Simulation summary

Compound, Space group, Method, Result
CuSrF5, "C2/c, #15", r²SCAN, "m*h,b 4.5 m0; effective hole mass mh along the reciprocal axis a* 14 m0"
C18H14N4O2, "P-1, #2", r2SCAN+rVV10, hole effective mass mh* at 28° to the [10−1] axis 6.3 m0; hole effective mass mh* at 6° to the [111] axis 15 m0; hole effective mass mh* at 17° to the [01−1] axis 19 m0
Rb3Ge2Br5Cl2, "I4/mmm, #139", r2SCAN+rVV10, effective hole mass parallel to the ab plane 0.086 m0
C12H12N4O7, "P21, #4", r2SCAN+rVV10, "m*h,b 0.81 m0; m* of holes at 4° from the a-axis 12 m0; mh at 4° to the (001) plane normal 48 m0"
PuLaCaN3, "P21/m, #11", r²SCAN, "hole effective mass at 3 degrees from the crystallographic c direction 1.1 m0; m*h,b 1.9 m0; hole effective mass at 3° from the normal to the bc plane 2.1 m0"
RbBiBe2Cl8, R-3, r2SCAN+rVV10, effective hole mass parallel to the ab plane 7.3 m0; hole effective mass along [001] 5.7 m0
ammonium lanthanum sulfate, "P21/m, #11", r²SCAN, "hole effective mass mh* at 22° to the [101] axis 8.9 m0; m*h,b 12 m0; hole effective mass mh* at 7° to the [10−1] axis 16 m0"
C12H12Br4O2, "C2/c, #15", r2SCAN+rVV10, hole effective mass along [001] 3.1 m0
Ba3AlO4F, Pnma, r²SCAN, "m*h,b 1.9 m0; hole effective mass along [001] 5.3 m0; effective mass of holes in the a direction 18 m0"
HfMgNa2Te4, "P2/m, #10", r2SCAN+rVV10, "m*h,b 0.22 m0; m* of holes at 4° from the a-axis 0.79 m0; mh at 4° to the (001) plane normal 3.5 m0"
RaCrAs2O8, "C2/m, #12", r2SCAN+U, "m*h,b 7.0 m0; hole effective mass at 8° from the normal to the bc plane 9.8 m0; hole effective mass at 8 degrees from the crystallographic c direction 36 m0"
C8H16CuIN2, "C2221, #20", r2SCAN+rVV10, effective mass of holes in the a direction 1.7 m0; hole effective mass along [001] 3.1 m0
SrMg2P2, P-3m1, r²SCAN, effective hole mass parallel to the ab plane 0.68 m0; hole effective mass along [001] 0.78 m0
Sc2Te5O13, "P-1, #2", r2SCAN+rVV10, hole effective mass at 19 degrees from the crystallographic c direction 1.4 m0; hole effective mass at 30° from the b axis 3.4 m0; hole effective mass at 30° from the normal to the bc plane 4.2 m0
K4CdV5O15Cl, P4, r²SCAN, effective hole mass parallel to the ab plane 9.7 m0; hole effective mass along [001] 2.5 m0
difluorochloronium tetrafluoroborate, "P21/c, #14", r2SCAN+rVV10, hole effective mass at 6 degrees from the crystallographic c direction 28 m0; hole effective mass at 6° from the normal to the bc plane 46 m0
WTaKO6, "Ima2, #46", r²SCAN, "effective mass of holes in the a direction 1.4 m0; m*h,b 3.9 m0; hole effective mass along [001] 7.0 m0"
PtP2O7, P-1, r²SCAN, m* of holes at 7° from the a-axis 1.6 m0; hole effective mass mh* at 8° to the [011] axis 2.4 m0; hole effective mass mh* at 13° to the [01−1] axis 5.1 m0
LiAcVN3, Cmcm, r²SCAN, "hole effective mass along [001] 0.26 m0; m*h,b 2.0 m0; effective mass of holes in the a direction 5.9 m0"
MgAgNaF4, "Imma, #74", r²SCAN, "effective mass of holes in the a direction 6.8 m0; hole effective mass along [001] 20 m0; m*h,b 41 m0"
Y2GeO5, C2/c, r²SCAN, "hole effective mass along [001] 1.5 m0; m*h,b 14 m0"
AlSc3C3, "Pnma, #62", r²SCAN, "m*h,b 0.22 m0; effective mass of holes in the a direction 2.8 m0; hole effective mass along [001] 5.2 m0"
HoTbNCl3, "C2/m, #12", r2SCAN+rVV10, "m*h,b 0.78 m0"
MoNbMgO6, "P42nm, #102", r2SCAN+U, effective hole mass parallel to the ab plane 8.1 m0; hole effective mass along [001] 1.6 m0
CrLaPoO6, "P-31c, #163", r²SCAN, effective hole mass parallel to the ab plane 3.6 m0; hole effective mass along [001] 15 m0
MgCdTe2, I-42d, r2SCAN+rVV10, effective hole mass parallel to the ab plane 0.77 m0; hole effective mass along [001] 0.78 m0
C6H8ClNO3, P21/c, r2SCAN+rVV10, m* of holes at 2° from the a-axis 12 m0
CoAsO2Cl, P21/m, r2SCAN+U, "m*h,b 1.5 m0; hole effective mass mh* at 13° to the [101] axis 1.8 m0; hole effective mass mh* at 2° to the [10−1] axis 3.7 m0"
GaPSe4, "C2/c, #15", r2SCAN+rVV10, "hole effective mass at 10° from the normal to the bc plane 2.3 m0; hole effective mass at 10 degrees from the crystallographic c direction 2.7 m0; m*h,b 3.3 m0"
Al2Cs3P3, "P21/m, #11", r2SCAN+rVV10, "m*h,b 0.98 m0; hole effective mass at 3 degrees from the crystallographic c direction 1.2 m0; hole effective mass at 3° from the normal to the bc plane 13 m0"
C5H5ClN2, "P21/c, #14", r2SCAN+rVV10, "hole effective mass along [001] 1.5 m0; m*h,b 5.8 m0; effective mass of holes in the a direction 12 m0"
NaLiGeSe3, Cmcm, r2SCAN+rVV10, "effective mass of holes in the a direction 0.29 m0; hole effective mass along [001] 1.7 m0; m*h,b 3.0 m0"